Simulation summary

r²SCAN+D3(BJ)-ATM gives a (010) slab of orthorhombic Ta2NbAsP2 (Amm2, No. 38) (10.0 Å film) an electronic density of states near the Fermi level (within about 0.2 eV) of 0.274 states/eV per atom.

DFT (PBEsol) gives tetragonal Hf2CN (P4/nmm, No. 129) a volume per atom of 11.8 Å³/atom.

DFT (PBEsol) predicts that a (11-20) slab of trigonal InAl2 (P-3m1, No. 164) (7.5 Å film) has a surface energy σ of 0.63 J m-2.

r2SCAN meta-GGA predicts that substitutional lead on the aluminum site (site 3 of 4) in trigonal ordered Ga0.5Al0.5P (P3m1, No. 156) (1 in 16) has a lattice constant a of 3.871 Å, a unit cell dimension c of 25.50 Å, a mean dopant–neighbour distance over the 4 closest atoms of 2.631 Å and a ΔV/V (per-atom volumes) of 1.284 %.

r2SCAN meta-GGA predicts that Fe substituting for Mo in ZrWMo2S8 (P-6m2) (1 in 6) has an electronic density of states near the Fermi level (within about 0.4 eV) of 0.227 states/eV per atom, a DOS spin polarization near EF of 36.06 %, a net spin magnetisation per cell of 1.96 Bohr magnetons and a maximum spin magnetic moment on a single atom of 1.742 Bohr magnetons.

optB88-vdW gives monoclinic HfZrTiS6 (Cm, No. 8) (remark: doubtful: it includes the strain energy of another functional's geometry) a formation enthalpy of -1.73 eV per atom.

PBEsol+DMFT predicts that tetragonal CuZnCr4S8 (I-4m2, No. 119) has a largest screened d-shell local moment in the paramagnetic phase of 2.951 Bohr magnetons and a maximum instantaneous local moment of a d shell of 3.210 Bohr magnetons.

DFT (PBEsol) predicts that trigonal La5ZrZn6Sn6 (P-31m, No. 162) (middle pair) has an electronic density of states near the Fermi level (within about 0.4 eV) of 0.386 states/eV per atom and a pairwise interaction energy ΔE_int (positive = repulsive) of -0.260 eV.

vdW-DF-cx predicts that tetragonal BaAgTeF (P4/nmm, No. 129) has a calculated maximum gap around the Fermi energy of 1.500 eV and a calculated occupied-unoccupied gap of 1.500 eV.

HSE06 hybrid DFT predicts that monoclinic MgZn5SSe5 (Pm, No. 6) has a lattice constant a of 6.978 Å, a b of 4.019 Å, a unit cell dimension c of 9.859 Å, a theoretical density of 4.673 g/cm^3, a mean nearest-neighbour (NN) spacing of 2.439 Å and an angle between the a and c axes of the conventional cell of 90.04 degrees.

HSE06 hybrid DFT predicts that monoclinic CuSnZnMnSe4 (C2, No. 5) has a calculated VBM–CBM gap of 0.00 eV.

HSE06 hybrid DFT gives cubic ScAu (Pm-3m, No. 221) an electronic density of states near the Fermi level (within about 0.2 eV) of 0.480 states/eV per atom and a mean Fermi velocity ⟨vF⟩ of 8.045 10⁵ m/s.

r2SCAN meta-GGA predicts that the (111) surface of Ti3In (Pm-3m) (11.9 Å film) has a surface energy σ of 1.78 J m-2.

HSE06 hybrid DFT predicts that substitutional nitrogen on the oxygen site (site 1 of 2) in orthorhombic Ca2VO3 (Immm, No. 71) (1 in 24) has a calculated maximum gap around the Fermi energy of 2.468 eV, a calculated occupied-unoccupied gap of 2.468 eV, a net spin magnetisation per cell of 1 Bohr magnetons and a maximum spin magnetic moment on a single atom of 2.415 Bohr magnetons.

SCAN+rVV10 predicts that substitutional bismuth on the antimony site in monoclinic Cs2SnSb2 (C2/c, No. 15) (1 in 12) has a calculated maximum gap around the Fermi energy of 0.787 eV and a calculated occupied-unoccupied gap of 0.787 eV.

vdW-DF-cx predicts that the (10-10) surface of MgYNi2Si2 (P-3m1) (7.0 Å film) has an electronic density of states near the Fermi level (within about 0.2 eV) of 0.587 states/eV per atom.

HSE06 hybrid DFT predicts that orthorhombic CuMnZrS4 (Imma, No. 74) has an electronic density of states near the Fermi level (within about 0.4 eV) of 0.214 states/eV per atom, a DOS spin polarization near EF of 97.19 % and a maximum spin magnetic moment on a single atom of 4.166 Bohr magnetons.

DFT (PBEsol) gives monoclinic Bi3SbTe2 (C2/c, No. 15) (remark: without LO-TO splitting) a highest Γ-point phonon frequency of 117 cm^-1.

r2SCAN meta-GGA predicts that substitutional zinc on the silver site in monoclinic La2Ag2O5 (C2/m, No. 12) (1 in 8) has an electronic density of states near the Fermi level (within about 0.4 eV) of 0.174 states/eV per atom.

r²SCAN+D3(BJ) predicts that a sheet of ScPoBr (Pmmn) (1 layer) has a formation enthalpy of -1.50 eV per atom.

rVV10 predicts that substitutional fluorine on the chlorine site (site 2 of 3) in trigonal La2H2Cl3I (P3m1, No. 156) (1 in 12) has a substitution energy E_sub of -1.60 eV.

r²SCAN+SOC predicts that rhombohedral Ti2Mo3 (R-3m, No. 166) has a formation enthalpy of -0.15 eV per atom.

r2SCAN meta-GGA predicts that neutral sulfur on the selenium site in tetragonal CuIn5S4Se4 (P-42m, No. 111) (28-atom cell) has a calculated maximum gap around the Fermi energy of 0.615 eV and a calculated occupied-unoccupied gap of 0.615 eV. Experimentally, CuIn5S4Se4 (phase not stated) has a band gap of 1.3 eV (film, spray pyrolysis).

MS0 predicts that monoclinic Cd3S2Se (C2/c, No. 15) (remark: doubtful: it includes the strain energy of another functional's geometry) has a formation enthalpy of -0.49 eV per atom.